First-principles data

Crystal  Case  Theory  Remark  ¹⁷O quadrupolar coupling constant C_Q [MHz]
low-density non-crystalline InGaZnO4 (mass density 4.75 g/cm³)  O atom (bonded to 2 In and 1 Ga at 1.89 to 2.15 Å), quenched, defect-free, sample ID 6  HSE06 on r2SCAN geometries  such values missed their lab check; a learned potential made the glass  5.63